First-principles data

- Co2Sn2Ge [P-3m1]: DFT-PBEsol formation enthalpy -0.08 eV per atom
- ScCu2GaO4 [P-3m1]: DFT (LDA) (remark: doubtful: it includes the strain energy of another functional's geometry) formation enthalpy -2.08 eV per atom
- Ga4NP2Sb [P3m1]: RPA@r²SCAN formation enthalpy -0.17 eV per atom
- V2C [R-3m]: r²SCAN+rVV10 formation enthalpy -0.48 eV per atom [experimental value: V2C (phase not stated): formation enthalpy = -147.5 kJ/mol (298 K)]
- Rh2CuSi [P4/mmm]: DFT-PBEsol formation enthalpy -0.54 eV per atom
- Zr8CuAgGa2 [P422]: DFT-PBEsol formation enthalpy -0.28 eV per atom
- NiGa2Al6 [P-62m]: PET-OMat-S (machine-learned potential) formation enthalpy -0.17 eV per atom
- Ti2Hf3CN4 [P-6m2]: rev-vdW-DF2 formation enthalpy -1.30 eV per atom
- Hf2ZrVZn2Ga2 [C222]: hybrid DFT (HSE06) formation enthalpy -0.28 eV per atom
- Ni2CuIn [Fm-3m]: DFT (r2SCAN) formation enthalpy -0.04 eV per atom
- Mg2CoAl3 [P6_3/mmc]: optB86b-vdW formation enthalpy -0.20 eV per atom
- Cd2BeSSe2 [P3m1]: LAK (remark: doubtful: it includes the strain energy of another functional's geometry) formation enthalpy -0.79 eV per atom
- Zr2AuZn [P4/mmm]: RPA@r²SCAN (remark: doubtful: it includes the strain energy of another functional's geometry) formation enthalpy -0.36 eV per atom
- Ag2Pd2Al3 [Imm2]: hybrid DFT (HSE06) (remark: doubtful: it relaxed to a cell whose proportions differ from the given one's by over 8%) formation enthalpy -0.51 eV per atom
- CaMgPtGaO6 [R3]: hybrid DFT (HSE06) formation enthalpy -1.66 eV per atom
- NbRhAl2 [P4/mmm]: MS0 formation enthalpy -0.79 eV per atom
- YZrCu2In2 [P-6m2]: hybrid DFT (HSE06) formation enthalpy -0.37 eV per atom
- PbF3 [Fm-3m]: DFT (r2SCAN) formation enthalpy -2.28 eV per atom
- Ti2ZnGa3 [R-3m]: r²SCAN+SOC formation enthalpy -0.37 eV per atom
- BaScGeF [P4/nmm]: hybrid DFT (HSE06) formation enthalpy -1.98 eV per atom
- TiZr2 [P6/mmm]: SOGGA formation enthalpy 0.05 eV per atom
- TiMo3Si2C6 [P3m1]: r²SCAN-L formation enthalpy 0.13 eV per atom
- TiPt4Al3 [P4/mmm]: DFT (r2SCAN) formation enthalpy -1.00 eV per atom
- LuZnPO [R-3m]: PBEsol+D3(BJ) (remark: doubtful: it includes the strain energy of another functional's geometry) formation enthalpy -1.89 eV per atom